Simulation summary

Zn5Au7La (space group C2), In replacing Au (next to 9 Au, 1 La and 4 Zn), substituted fraction x = 1/14 by r2SCAN meta-GGA -> a-axis lattice constant 10.88 Å, lattice constant b 9.251 Å, c 5.210 Å, average of the 14 shortest interatomic distances from the doping site 3.092 Å, per-atom volume change ΔV/V0 0.922 %
YAsSe(010) surface (space group Pnma), film thickness 5.8 Å by DFT (PBEsol) -> surface energy γ 1.4 J/m^2
Rh2Te (space group P31m), neutral Te-site vacancy (site 1 of 2), 27-atom supercell, Rh-rich conditions by r2SCAN+SOC (remark: doubtful: it includes the strain energy of another functional's geometry) -> formation energy E_f 2.9 eV
NiCo3SiGe (space group Pmn21), neutral Si-site vacancy, 24 atoms per supercell, pure elements as reference by PET-OMat-S (machine-learned potential) -> formation energy E_f 2.7 eV
TaZr3C2N2 (space group R-3m) by optB88-vdW -> N(E) within ~0.4 eV of EF 0.307 states/eV per atom
cubic SnBaO3 (space group Pm-3m), Co replacing Sn, substituted fraction x = 1/8 by PBEsol+SOC -> total magnetic moment per cell 4.909 Bohr magnetons, maximum atom-resolved spin moment 2.988 Bohr magnetons, highest atom-resolved orbital moment mL in absolute value 0.077 Bohr magnetons
Ag3Cu (space group P-6m2), Zn substituting for Cu, 1 in 9 by PET-OMat-S (machine-learned potential) -> substitution energy -0.5 eV
LaSc3Al8 (space group Cm), Mg substituting for Sc (next to 12 Al, 3 La and 1 Sc), 1 in 9 by rev-vdW-DF2 (remark: doubtful: it includes the strain energy of another functional's geometry) -> substitution energy 1.1 eV
Sn3GaZr5 (space group P63/mcm), Al replacing Sn, substituted fraction x = 1/12 by DFT (PBEsol) -> N(E) within ~0.4 eV of EF 0.650 states/eV per atom
BaCaLa (space group P4/nmm), (100) surface, 7.8 Å film by DFT (PBEsol) -> N(E) within ~0.2 eV of EF 1.788 states/eV per atom
Au2Nb(10-10) surface (space group P6/mmm), film thickness 16.0 Å by HSEsol+SOC -> calculated Eg 0.0 eV
Cu3AsSe4 (space group Pmn21), neutral Cu on the As site, 32-atom host supercell by r2SCAN meta-GGA -> avg. 1NN radial relaxation around the defect (+ outward, − inward) -0.060 Å, maximum host-atom displacement 0.085 Å